Simulation summary

When ordered Ba0.5Sr0.5MnO3 in #187 ((1,1) superlattice) is calculated with PBE+U, the total magnetic moment per atom is 0.6 Bohr magnetons per atom.
We ran PBE+D3(BJ) on HfTiSe2TeS in P3m1 (2 + 2 superlattice) (remark: doubtful) and found that its density of electronic states g(E) within roughly 0.4 eV on either side of the Fermi level is 0.327 states/eV per atom.
When CuTaO3 in #167 is calculated with SevenNet-0+D3(BJ) (machine-learned potential), the heat of formation is -2.0 eV atom⁻¹.
We ran RPBE on theta-TaN in #187 and found that its theoretical energy band gap is 0.0 eV. When TaN (ε, hexagonal B35) is measured, the band gap is 0 eV (a metal, no gap).
When Nb3CN2 in #187 is calculated with DFT (LDA), the density of electronic states g(E) within roughly 0.4 eV on either side of the Fermi level is 0.376 states/eV per atom.
When MgZnSe2 in Pca21 (2 + 2 superlattice) is calculated with PET-OMat-S (machine-learned potential), the GH is 20.17 GPa, the polycrystalline Young's modulus (Hill) is 53.24 GPa, the VRH Poisson's ratio is 0.320, the longitudinal wave velocity of the polycrystalline aggregate is 4.327 km s⁻¹, the transverse elastic wave velocity in the polycrystal is 2.227 km s⁻¹ and the θD from elastic constants is 253.0 K.
We ran LAK on PdPb4 in #68 and found that its theoretical energy band gap is 0.0 eV.
When ordered Mg0.25Cd0.75Se in #215 is calculated with MACE-MPA-0 (machine-learned potential), the heat of formation is -0.8 eV atom⁻¹.
We ran DFT (r2SCAN) on Ag in #12 and found that its theoretical energy band gap is 0.0 eV. In the lab, Ag (Fm-3m) shows a band gap of 0 eV (a metal, no gap).
We ran DFT (PBEsol) on Ta3CN2 in #187 and found that its mass per unit volume is 14.86 g cm⁻³, its mean distance to the closest neighbouring atom is 2.214 Å, its unit-cell edge length a is 2.960 Å, its unit cell dimension c is 8.584 Å and its mean separation ⟨d⟩ between tantalum and its 6 closest neighbors is 2.229 Å.
We ran rigid-ion Morse (force field) on BaSrZrSnO6 in #123 ((2,2) superlattice) and found that its bulk modulus K is 168 GPa.
When a two-dimensional crystal of TiSSe (bilayer, one layer rotated by 180°, S directly above Se) is calculated with DFT (LDA), the theoretical energy band gap is 0.0 eV.
When a sheet of Bi2S3 (two layers, parallel, S over a deeper S) is calculated with PBE+D3(BJ), the electron affinity is 5.3 eV.
We ran DFT (r2SCAN) on MgGeO3 in #8 (remark: doubtful: it includes the strain energy of another functional's geometry) and found that its heat of formation is -2.2 eV atom⁻¹. When MgGeO3 (phase not stated) is measured, the formation enthalpy is -1208.3 kJ/mol, or -2.5046 eV/atom (298 K).
We ran DFT (r2SCAN) on ordered Ta0.5Nb0.5Re in #12 and found that its mean separation ⟨d⟩ between tantalum and its 8 closest neighbors is 2.758 Å.
We ran DFT (PBEsol) on TaWGeSi3 in Cm and found that its heat of formation is -0.4 eV atom⁻¹.